Simulation summary

- NbRu4CuAl4 (space group Amm2): r2SCAN volume per atom 13.7 Å³ per atom
- Rb2VF2Br4 (space group I4/mmm, no. 139): HSE06 volume per atom 31.0 Å³ per atom
- Rh3Cu (space group R-3m, no. 166): PBEsol volume per atom 13.1 Å³ per atom
- IrCu8 (space group I4/mmm, no. 139): vdW-DF2 volume per atom 13.4 Å³ per atom
- V10Mn (space group C2/m, no. 12): r2SCAN volume per atom 12.9 Å³ per atom
- HfSeH2 (space group R3m): AM05 volume per atom 11.6 Å³ per atom
- Sr2Pt2Al3GaSi2 (space group C2): PBEsol volume per atom 19.4 Å³ per atom
- Sc3NiZn2 (space group P2/m, no. 10): HISS volume per atom 17.7 Å³ per atom
- InGaAl4Sb6 (space group Cm, no. 8): r2SCAN volume per atom 30.3 Å³ per atom
- LiCu3AgZn4 (space group Imm2, no. 44): HSE06 volume per atom 13.9 Å³ per atom
- Ti2TaMo6 (space group C2/m, no. 12): PBEsol volume per atom 15.6 Å³ per atom
- InAu (space group Pm-3m, no. 221): WC volume per atom 20.4 Å³ per atom
- ScPd6Ga2 (space group C2/m): r2SCAN volume per atom 15.3 Å³ per atom
- Ba3SrBi2S (space group Immm, no. 71): r2SCAN volume per atom 42.8 Å³ per atom
- FrScSe2 (space group P63/mmc, no. 194): PET-MAD-S 1.6 (machine-learned potential) volume per atom 30.4 Å³ per atom
- Ti6Co2NiPd3 (space group Cmmm): r2SCAN volume per atom 14.1 Å³ per atom